Crystal; Case; Functional; Remark; Result
α-quartz SiO2; complex formed by interstitial F and As on the Si site (F_{i}–As_{Si}), charge -1, spin 1/2, about C1 symmetry, nucleus: O with 1 Si at 1.59 Å and 1 As at 1.85 Å, 1.85 Å from the atom with the most spin; DD-PBE0 on HSE06 geometries; this charge is never the stable one; "isotropic ¹⁷O HFCC -82.0 MHz; anisotropic ¹⁷O hyperfine coupling constant b (A∥ = a + 2b) -27.7 MHz; spin density integrated over the atom's Voronoi cell 0.158 electrons"
baddeleyite-type HfO2; complex formed by a native O interstitial and a native O interstitial (O_{i}–O_{i}), charge -1, spin 1/2, about C1 symmetry, nucleus: O with 2 O at 2.01 to 2.27 Å and 3 Hf at 2.09 to 2.36 Å, part of the defect and with the most spin; hybrid DFT (HSE06); this charge is never the stable one; "isotropic ¹⁷O HFCC -57.8 MHz; anisotropic ¹⁷O hyperfine coupling constant b (A∥ = a + 2b) -93.3 MHz; nuclear quadrupole coupling constant of ¹⁷O -8.07 MHz; quadrupole asymmetry parameter 0.27; spin density integrated over the atom's Voronoi cell 0.566 electrons; net s-electron spin within the atom's projector augmented-wave sphere 0.011 electrons"
α-Al2O3; complex formed by interstitial H and interstitial H (H_{i}–H_{i}), charge +1, spin 1/2, about C1 symmetry, nucleus: O with 4 Al at 1.88 to 2.01 Å and 1 H at 1.93 Å, 1.93 Å from the atom with the most spin; hybrid DFT (HSE06); this charge is never the stable one; "isotropic ¹⁷O HFCC -36.6 MHz; anisotropic ¹⁷O hyperfine coupling constant b (A∥ = a + 2b) -11.3 MHz; nuclear quadrupole coupling constant of ¹⁷O 2.17 MHz; quadrupole asymmetry parameter 0.68; spin density integrated over the atom's Voronoi cell 0.062 electrons; net s-electron spin within the atom's projector augmented-wave sphere 0.004 electrons"